Computed values

H-terminated Si(110) (one H per surface Si atom), etch step (*Si)(*SiH)2Si(OH) + HF(g) → (*Si)(*SiH)SiF(OH) + *SiH2 (HF breaking the Si-Si chain bond), simulation box with 1.25 nm² in-plane area | rev-vdW-DF2//r²SCAN+rVV10 (remark: not checked against measurements) | energy of adsorption before reaction (negative = favourable): -0.43 eV | product energy relative to the separated reactants: -0.14 eV
amorphous SiO₂ with 4.1 OH groups per square nanometer, reaction O-H* + Si(OMe)4 → O-Si(OMe)3* + MeOH (first ligand exchange), slab model with a 1.45 nm² lateral cell | rev-vdW-DF2//r²SCAN+rVV10 (remark: not checked against measurements; one patch of a glass that a learned potential made) | ΔE_ads before reaction (negative if bound): -1.22 eV | reaction energy after desorption of the gaseous product, relative to the separated reactants: -0.43 eV | overall reaction energy at the best site found, separated reactants to separated products: -0.85 eV | reaction energy excluding product desorption (separated reactants to adsorbed products): -0.74 eV | desorption energy E_des (gaseous product): 0.30 eV